Within PBEsol ΔSCF on r2SCAN geometries, an O atom (bonded to 2 Ti at 1.76 to 2.13 Å and 1 Hf at 2.09 Å; 3.1 Å from the defect's centre; 2.0 Å into the monoclinic HfO2(010) from the electrode's outer plane) at Si on Hf's site (3.4 Å into the monoclinic HfO2(010) from the electrode's outer plane) in a stack of m-phase HfO2(010) film between TiN(001) contacts with 7.5 added oxygen atoms per square nanometer (remark: atoms' shifts narrowly missed their lab check; one small model of the interface; the shift's zero is unsure by a few tenths of an eV) is found to have an O 1s core-level shift relative to the mean binding energy 3 to 5.5 Å from the metal in defect-free monoclinic HfO2(010) of -0.72 eV, an initial-state O 1s binding-energy shift with respect to the mean peak position 3–5.5 Å from the metal in monoclinic HfO2(010) without the defect of 0.07 eV and a final-state part of the O 1s CLS vs. the mean line in pristine m-HfO2(010) at 3–5.5 Å from the metal of -0.79 eV.

Within DFT-HSE06, the V_Zr center (V = vanadium) in free-standing monolayer ZrS2 (1T polytype) (remark: such values missed their lab check) is found to have a (0/−) acceptor level above the valence band of 0.76 eV, a (0/−) acceptor level below the conduction band of 1.29 eV, a (0/-1) transition level referenced to vacuum of -6.34 eV, a (−/2−) double acceptor level above the valence band of 2.15 eV, a (−/2−) double acceptor level below the conduction band of -0.10 eV and a (-1/-2) transition level referenced to vacuum of -4.96 eV.

Within HSE06 on r2SCAN geometries, an O atom (bonded to 1 In and 3 Zn; 2.79 Å from the defect) at an O vacancy holding one H (charge -1; as H on metal; the missing O was bonded to 2 Ga and 2 Zn; nearest metals Ga at 1.3 Å, Zn at 1.8 Å, Zn at 2.0 Å, Zn at 3.1 Å and Ga at 3.6 Å) in amorphous In-Ga-Zn oxide (In:Ga:Zn = 1:3:6) (remark: such values missed their lab check; a learned potential made the glass; metals trap two of the electrons, and in HSE06 such forms are almost never as stable as charge +1; includes a lasting rearrangement of the glass) is found to have a ¹⁷O quadrupolar coupling constant C_Q of 3.89 MHz.

The reaction [C5H7O2]* + HfCp2Cl2 → Cl* + [C5H7O2]Hf(C5H5)2Cl (HfCp2Cl2 = dichlorobis(cyclopentadienyl)hafnium) at a full inhibitor layer of acetylacetone (enol) (bound by Hacac + NH2* → C5H7O2* + NH3; 3.4 per nm²) on a-Si3N4 with an areal density of 4.3 per nm² for NH2 and 4.3 per nm² for NH (A = 1.16 nm², P = 10 Pa) was studied in transition-state theory on HSE06-D3(BJ)//r2SCAN+rVV10 (remark: not checked against measurements; from a constrained structure, not a true saddle; its edge-sharing tetrahedra may be unusually reactive; one patch of a glass that a learned potential made; the final products' energy is unknown; the slab has a lower form; with estimated vibrations), where its log10(r_net / s⁻¹) per site at 150 °C, competing reactions neglected equals -63.5, its log10(r_net / s⁻¹) per site at 250 °C, competing reactions neglected equals -51.9 and its log10(r_net / s⁻¹) per site at 350 °C, competing reactions neglected equals -43.9.

the gas-phase reaction AgI → Ag + I was studied in ωB97M-V//PBE0-D3(BJ), where its BDE at 298 K equals 236.2 kJ/mol, its Gibbs free energy of reaction at 298 K and 1 bar equals 210 kJ/mol, its Gibbs free energy of reaction at 500 K and 1 bar equals 191 kJ/mol and its Gibbs free energy of reaction at 700 K and 1 bar equals 173 kJ/mol.

the reaction Sc(acac)3(g) + 3 [AlI3]2(g) + 6 H2(g) → Al3Sc(s) + 3 Al(acac)I2(g) + 12 HI(g) (acac: acetylacetonate) was studied in ωB97M-V with measured sublimation enthalpies and rev-vdW-DF2's formation energy of the solid (remark: this method missed its lab check), where its reaction enthalpy ΔH at T = 298 K equals 11.72 eV.

a vacancy of O at the head-to-tail 90° domain wall on (101) in tetragonal PbTiO3 (charge: +2, defect position (nonpolar parent cell): (0.5, 0.5, 0), domain-wall area per defect: 89 Å²) was studied in r2SCAN on r2SCAN+rVV10 geometries (remark: not checked against measurements; a lower bound), where its activation energy for motion of an equal area of pristine domain wall equals 0.047 eV.

An O atom (neighbours Ga at 1.86 Å (which has 5 O), Ga at 1.89 Å (4 O), Ga at 1.89 Å (4 O)) in a-Ga2O3 (pristine, quenched model 3, 1 eV broadening, energies calibrated against the measured ZnO peak) was studied in r2SCAN with a full core hole (remark: not checked against measurements; a learned potential made the glass), where its O K-edge σ_abs at peak 1 of 2 equals 1.18 Mb and its O K-edge XAS peak cross-section (peak 2 of 2) equals 1.54 Mb.

Al on Hf's site next to interstitial H in HfO2 (Pca21) (charge -2, C1 symmetry, local vibrational mode: the highest of 3) was studied in RPBE at r2SCAN's lattice, where its ω_harm (96-site cell, 1 k-point) equals 1547 1/cm.

Within DFT-r2SCAN, Cl on O's site in a stack of amorphous HfO2 between Ru(0001) electrodes (1.9 Å from the electrode's outer plane at interface 1, at a site bonded to 3 Hf + 1 Ru, 10.5×10¹³ per cm²) (remark: one site in one model; includes another atom's leaving its site; includes a wider rearrangement of the stack; not checked against measurements) is found to have a defect formation energy at the electrode Fermi level, referenced to Cl2 and O2 molecules of 2.69 eV.

a free-standing (210) film of 8 cation layers cut from antipolar orthorhombic (Pbca) Hf0.5Zr0.5O2 (indexed on a 10.0 × 5.2 × 5.1 Å cell, Hf and Zr in alternate planes, bare) was studied in one-shot HSE06 on r2SCAN+rVV10 orbitals and geometries (remark: this method missed its lab check; the k-mesh can miss a band edge), where its depth of the bulk valence band maximum below the higher of the two surface vacuum levels equals 7.12 eV and its ionization energy from the bulk VBM at the surface with the lower vacuum level equals 7.02 eV.

Within PBE0-D3(BJ)//ωB97X-D3(BJ), gaseous SiMeI2 (name: diiodo(methyl)silicon) (remark: not checked against measurements) is found to have an ionization energy without geometry relaxation of 7.85 eV, an IE_ad of 7.01 eV, a vertical electron affinity EA_v of 1.60 eV, an adiabatic electron affinity (EA_a) of 2.47 eV and a VDE (anion) of 3.03 eV.

Within r2SCAN+rVV10, the reaction Ru(tmm)(CO)3 → Ru(tmm)(CO)2* + CO* (Ru(tmm)(CO)3 = tricarbonyl(trimethylenemethane)ruthenium) at a full inhibitor layer of acetylacetone (enol) (bound by Hacac → C5H7O2* + ½ H2; 2.4 per nm²) on bare Pt(111) (1.67 nm² cell) (remark: not checked against measurements; a higher saddle may lie on the way; from a constrained structure, not a true saddle) is found to have a ΔE‡ relative to the separated reactants of 1.93 eV, an energy barrier with respect to the adsorbed state of 2.62 eV and a ΔETS, inhibited minus uninhibited surface, each at its best site of 5.63 eV.

Within PBE0-D3(BJ), the gas-phase reaction SiH2(NMe2)2 → SiH(NMe2) + HNMe2 (remark: not checked against measurements) is found to have a one-step enthalpic barrier at 298 K of 268.8 kJ/mol and a one-step entropy change on activation at 298 K and 1 bar of 4 J/(mol K).

Within DFT-HSE06, a Ge dangling bond (backed by three Ge) near the interface of HfO2 on Ge(001) (0.7 Å into the Ge from interface 2, the lower (001) face of Ge against HfO2, total charge +1, reaction: Ge-H + H in a bond of the channel → bare Ge + H2) (remark: one path at one site in one model; an end point may not be fully relaxed; may include a change elsewhere in the stack; more than one step, with one saddle converged; not checked against measurements) is found to have an energy of the activated complex (ref. neutral DB alone, H2(g) and one hole at the Ge VB edge) of 0.97 eV.

Within HSE06 on r2SCAN geometries (VASP), substitutional Tl on the Si site at the (5,3) triple Shockley stacking fault on the (0001) plane in carborundum (P6_3mc) (4H crystal, Zhdanov numbers ordered toward the Si face, Q = -1, vs. the same defect on a hexagonal bulk site on the energetically favored side of the polar fault) (remark: not checked against measurements; uncertain by about 0.01 eV from the potential step across the fault) is found to have a segregation energy E_seg (negative if favorable) in locally cubic stacking, 0.9 Å from the fault center on the anion-face side of 0.131 eV and an E_seg (hexagonal stacking, 1.6 Å from the fault midplane toward the cation face) of 0.052 eV.

Within rev-vdW-DF2, the reaction Ru(dmbd)* → Ru(CH3C(CH)C(CH2)CH3)* + H* on Ru(0001) (dmbd: 2,3-dimethylbutadiene) (remark: this method puts whole depositions too far uphill) is found to have a surface reaction energy ΔE, each adsorbate in its own cell of -0.22 eV.

Oxygen-site fluorine next to fluorine at an interstitial site in bixbyite diindium trioxide (Ia-3) (charge 0, atom: In with 5 O at 2.14 to 2.25 Å and 2 F at 2.17 to 2.20 Å, 2.2 Å from the defect) was studied in HSE06 ΔSCF on r2SCAN geometries (remark: such values missed their lab check, which had only other elements), where its In 3d binding energy shift with respect to the corresponding site in the pristine bulk equals 0.13 eV and its In 3d XPS chemical shift vs. the mean of all indium sites in the defect-free crystal equals 0.14 eV.

The reaction [C2H5O]* + HfCl4 → Cl* + [C2H5O]HfCl3* at a full inhibitor layer of ethanol (bound by EtOH + OH* → C2H5O* + H2O; 4.5 per nm²) on hydroxylated m-ZrO2(-111) surface (4.5 bridging OH/nm²) (A = 1.33 nm², P = 10 Pa) was studied in transition-state theory on HSE06-D3(BJ)//r2SCAN+rVV10 (remark: not checked against measurements; from a constrained structure, not a true saddle; in the adsorbed product the ligand only bridges to the surface; other bonds change too; with estimated vibrations), where its log10(k_−1/s⁻¹) for the reverse step at 250 °C equals -8.1.

Silicon-site aluminum next to silicon-site carbon in alpha-quartz silicon(IV) oxide (charge +1, spin 1, about C1 symmetry, nucleus: O with 1 Si at 1.60 Å and 1 Al at 1.68 Å, 5.17 Å from the atom with the most spin) was studied in PBEsol on HSE06 geometries, where its isotropic hyperfine parameter a for ¹⁷O equals -1.77 MHz, its ¹⁷O anisotropic HFCC A_aniso (A∥ = A_iso + 2A_aniso) equals -9.19 MHz, its oxygen-17 quadrupole coupling constant (QCC) equals -3.11 MHz and its N↑ − N↓ in the atom's Voronoi cell equals 0.119 electrons.

NaCl-type MgO with 4 Be substituted for Mg per 16 formula units (1 SQS cell, sp. gr. P1, (111) epi film fully strained on NbN) was studied in DFT (LDA) (remark: not checked against measurements; the rock-salt cell is probably only metastable; the rock-salt cell is far from its ideal form; for one orientation of the dopants), where its energy of the strained cell relative to the stress-free cell equals 55.8 meV per formula unit, its avg. in-plane stress (tensile +, compressive −) equals -0.3 GPa and its epitaxial strain (biaxial, positive if tensile) equals 5.70 %.

Within CCSD(T)//ωB97X-D3(BJ), the gas-phase dissociative ionization e⁻ + SbCl2(NHMe) → SbCl2⁺ + NHMe + 2 e⁻ (remark: not checked against measurements) is found to have a thermodynamic threshold (T = 0 K) of 10.98 eV.

Within PBEsol on HSE06 geometries, the model's 2 N atoms bonded to two Si and one Al in the amorphous Si3N4 in a stack of Si3N4/Al0.25Ga0.75N stack with interfaces on the polar Al0.25Ga0.75N faces (remark: atoms' shifts narrowly missed their lab check; one small model of the interface; includes this model's interface dipole) is found to have an average initial-state binding-energy shift ΔEB of the N 1s level from its mean in the interior of the Al0.25Ga0.75N of -0.82 eV, a lowest initial-state contribution to the nitrogen 1s chemical shift from the mean peak position inside the Al0.25Ga0.75N of -0.86 eV and a top of the range of initial-state N 1s core-level shifts referenced to the average line inside the Al0.25Ga0.75N of -0.78 eV.

Within HSE06 ΔSCF on r2SCAN geometries, an O atom (neighbours Ga at 1.91 Å (which has 5 O), In at 2.16 Å (5 O), In at 2.17 Å (5 O), In at 2.22 Å (6 O)) in a-InGaZnO4 (no defects, quench #4) (remark: not checked against measurements; a learned potential made the glass) is found to have a ΔBE(O 1s) relative to the O mean in the defect-free film of 0.16 eV.